Compound & System & Theory & Remark & Result \\
\hline
amorphous In-Ga-Zn oxide (In:Ga:Zn = 2:1:3) & O atom (bonded to 1 In, 1 Ga and 2 Zn at 1.88 to 2.41 Å), defect-free, quenched sample 6 & HSE06 on r2SCAN geometries & such values missed their lab check; a learned potential made the glass & ¹⁷O NMR quadrupolar coupling parameter C_Q -2.73 MHz \\
surface reaction Si$_2$Cl$_6$* → SiCl$_2$SiCl$_3$* + Cl* over NiSi(111) (Ni/Si termination) at an iPr-amd coverage of 1.3 per nm² & 1.54 nm² cell, iPr-amd: N,N'-diisopropylacetamidinate & rev-vdW-DF2 & this method missed its lab check on clean surfaces' barriers; the clean surface's cell may differ in width & TS energy shift, covered minus clean surface, gas-referenced 0.01 eV \\